Ga2SnTe (I-42d), (110) surface by RPBE (remark: relaxed again to a volume 11% larger than its try's) -> C adsorption energy (RPBE) 3.83 eV
NbW4 (C2/m) by RPBE (remark: +0.95 eV and +0.72 eV on other faces) -> C adsorption energy (RPBE) 0.59 eV
SrNi4Sn2 (I4/mcm) by RPBE (remark: +2.15 eV on another face) -> C adsorption energy (RPBE) 2.53 eV
Co3Ni5(012) surface (P2/m) by RPBE -> C adsorption energy (RPBE) 2.26 eV
FeGaAl(010) surface (Pmmm) by RPBE -> C adsorption energy (RPBE) 2.11 eV
Zr6Mn7(100) surface (C2/m), slab: large by RPBE -> C adsorption energy (RPBE) 0.74 eV, O adsorption energy (RPBE) -2.36 eV, RPBE adsorption energy of C relative to that of O 3.11 eV
HoFeAl (Amm2), (011) surface by RPBE -> C adsorption energy (RPBE) 1.01 eV
ErPd3Zn2 (P63/mmc) by RPBE -> C adsorption energy (RPBE) 4.145 eV, E_ads of CH3 (RPBE) 1.40 eV, RPBE ΔΔE_ads (C − CH3) 2.75 eV
Sm2PbO(001) surface (P4/nmm) by RPBE -> C adsorption energy (RPBE) 3.55 eV
GaCr4Te8(100) surface (F-43m) by RPBE -> C adsorption energy (RPBE) 4.14 eV
ZrFe2Si2(001) surface (I4/mmm) by RPBE (remark: relaxed again to a c axis 11% shorter than its try's) -> C adsorption energy (RPBE) 2.17 eV
Ag2HgSnTe3S(010) surface (Cm) by RPBE (remark: relaxed again to an a axis 10% longer than its try's) -> C adsorption energy (RPBE) 4.50 eV
Y2AgZn16(0001) surface (R3m) by RPBE (remark: relaxed again to a volume 8% larger than its try's) -> C adsorption energy (RPBE) 2.30 eV
CaIrIn5 (P4/mmm) by RPBE -> C adsorption energy (RPBE) 3.304 eV, E_ads of CH3 (RPBE) 1.01 eV, RPBE ΔΔE_ads (C − CH3) 2.29 eV
Yb2Zn17(0001) surface (R-3m) by RPBE (remark: relaxed again to a volume 10% larger than its try's) -> C adsorption energy (RPBE) 2.72 eV
Zr3Pd3Sb4 (I-43d), (110) surface by RPBE (remark: relaxed again to a volume 10% larger than its try's) -> C adsorption energy (RPBE) 2.55 eV
kullerudite (NiSe2), (010) surface plane by RPBE -> C adsorption energy (RPBE) 3.54 eV
In8As7P (F-43m), (110) surface by RPBE (remark: relaxed again to a volume 9% larger than its try's) -> C adsorption energy (RPBE) 4.06 eV
BaAgP (P63/mmc), (10-12) surface by RPBE -> C adsorption energy (RPBE) 4.03 eV
WSi(001) surface (P4/nmm), slab: large by RPBE -> C adsorption energy (RPBE) 1.69 eV, O adsorption energy (RPBE) -0.11 eV, RPBE adsorption energy of C relative to that of O 1.806 eV
MgTiPt2(110) surface (Fm-3m) by RPBE -> C adsorption energy (RPBE) 2.12 eV
rock-salt ZrC (Fm-3m), (100) surface by RPBE -> C adsorption energy (RPBE) 2.30 eV
TiGa2Al(111) surface (P4/mmm) by RPBE -> C adsorption energy (RPBE) 3.05 eV
KAgSn3 (I4mm) by RPBE (remark: relaxed again to a volume 9% larger than its try's) -> C adsorption energy (RPBE) 4.13 eV